Computed values

- a-InZnO (In:Zn = 1:3), Zn atom (bonded to 4 O; 3.98 Å from the defect) at an O vacancy holding one H (charge +1; as H on metal; the missing O was bonded to 4 Zn; nearest metals Zn at 1.9 Å, Zn at 2.0 Å, Zn at 2.1 Å, Zn at 2.7 Å and Zn at 3.4 Å): DFT (r2SCAN) (remark: such values missed their lab check; a learned potential made the glass) ⁶⁷Zn NMR quadrupolar coupling parameter C_Q 25.6 MHz, asymmetry parameter of the nuclear quadrupole interaction 0.18
- a-InZnO (In:Zn = 1:2), Zn atom (bonded to 4 O; 2.76 Å from the defect) at an O vacancy holding one H (charge +1; as H on metal; the missing O was bonded to 1 In and 3 Zn; nearest metals Zn at 1.9 Å, Zn at 1.9 Å, In at 2.4 Å, Zn at 2.8 Å and In at 3.0 Å): HSE06 on r2SCAN geometries (remark: such values missed their lab check; a learned potential made the glass; includes a lasting rearrangement of the glass) ⁶⁷Zn NMR quadrupolar coupling parameter C_Q 19.6 MHz
- amorphous In-Ga-Zn oxide (In:Ga:Zn = 4:2:3), Zn atom (bonded to 4 O; to 5 O without the defect; 1.92 Å from the defect) at an O vacancy (charge 0; the missing O was bonded to 1 In, 1 Ga and 1 Zn; nearest metals Ga at 1.7 Å, Zn at 1.9 Å, In at 2.4 Å, Zn at 3.0 Å and Zn at 3.5 Å): HSE06 on r2SCAN geometries (remark: such values missed their lab check; a learned potential made the glass) ⁶⁷Zn NMR quadrupolar coupling parameter C_Q 14.1 MHz
- a-GaZnO (Ga:Zn = 1:1), Zn atom (bonded to 4 O at 1.96 to 2.03 Å), defect-free quenched configuration #3: HSE06 on r2SCAN geometries (remark: such values missed their lab check; a learned potential made the glass) ⁶⁷Zn NMR quadrupolar coupling parameter C_Q -13.7 MHz
- a-GaZnO (Ga:Zn = 1:5), Zn atom (bonded to 4 O; 3.14 Å from the defect) at an O vacancy with one H 2.3 Å away (charge -1; as H on metal; the missing O was bonded to 1 Ga and 3 Zn; the metals nearest to the vacant site are Zn at 1.3 Å, Ga at 1.5 Å, Zn at 2.0 Å, Zn at 2.4 Å and Zn at 3.5 Å): HSE06 on r2SCAN geometries (remark: such values missed their lab check; a learned potential made the glass; metals trap two of the electrons, and in HSE06 such forms are almost never as stable as charge +1) ⁶⁷Zn NMR quadrupolar coupling parameter C_Q 32.0 MHz
- non-crystalline In–Ga–Zn oxide with [In]:[Ga]:[Zn] = 2:1:2, Zn atom (bonded to 3 O; to 4 O without the defect; 1.99 Å from the defect) at an O vacancy (charge 0; the missing O was bonded to 1 In, 1 Ga and 1 Zn; nearest metals Ga at 1.6 Å, In at 1.6 Å, Zn at 2.0 Å, In at 3.3 Å and Zn at 3.4 Å): HSE06 on r2SCAN geometries (remark: such values missed their lab check; a learned potential made the glass) ⁶⁷Zn NMR quadrupolar coupling parameter C_Q 27.1 MHz
- non-crystalline In–Ga–Zn oxide with [In]:[Ga]:[Zn] = 1:3:6, Zn atom (bonded to 4 O; 3.22 Å from the defect) at an O vacancy holding two H (charge +2; as one H on metal and a hydroxyl; the missing O was bonded to 2 Ga and 1 Zn; nearest metals Ga at 1.8 Å, Ga at 1.9 Å, Zn at 2.6 Å, Zn at 3.2 Å and Ga at 3.4 Å): DFT (r2SCAN) (remark: such values missed their lab check; a learned potential made the glass) ⁶⁷Zn NMR quadrupolar coupling parameter C_Q -27.3 MHz, asymmetry parameter of the nuclear quadrupole interaction 0.87
- a-GaZnO (Ga:Zn = 1:2), Zn atom (bonded to 4 O; 3.25 Å from the defect) at an O vacancy with one H 2.1 Å away (charge +1; as H on metal; the missing O was bonded to 3 Ga; the metals nearest to the vacant site are Ga at 1.9 Å, Ga at 2.2 Å, Ga at 2.4 Å, Zn at 2.6 Å and Zn at 2.7 Å): LAK on r2SCAN geometries (remark: such values missed their lab check; a learned potential made the glass) ⁶⁷Zn NMR quadrupolar coupling parameter C_Q 18.8 MHz